Calculated properties

Task: estimate the HSE06 result for interstitial molybdenum (Moᵢ) in La₂MoO₆ in I4₁/acd.
Answer: transition level above valence band (+6/+5) 1.72 eV, transition level below conduction band (+6/+5) 2.28 eV, transition level above valence band (+5/+4) 1.99 eV, transition level below conduction band (+5/+4) 2.01 eV, transition level above valence band (+4/+3) 2.05 eV and transition level below conduction band (+4/+3) 1.95 eV